Computed values

We ran PBEsol on Si: silicon with 1 Au, 2 C and 2 H added, and 2 Si removed, structure 461a39 and found that its E − E_start is 0.87 eV.

When HfO2: monoclinic HfO2 with 1 C, 1 F and 3 H added, and 1 O removed, structure db9967 is calculated with DFT (r2SCAN), the E − E_start is -4.48 eV.